We ran PBEsol ΔSCF on r2SCAN+rVV10 geometries on a surface Rh atom (bonded to H and 9 Rh, and to As of the adsorbate; 0.1 Å above the adsorbate-free surface's top heavy atom; one of 3 alike) beside reacted AsH3 (split into As (on Rh) and 3 × H (on Rh)) on adsorbate-free Rh (111) facet (coverage 1.01 × 10¹⁴ cm⁻²) (remark: its lab check passed, but had no case like this; other products may be lower) and found that its E_B(Rh 3d5/2) (E_F = 0, calibrated to one experimental line) is 307.02 eV and its Rh 3d5/2 relative binding energy (substrate line set to zero) is -0.20 eV.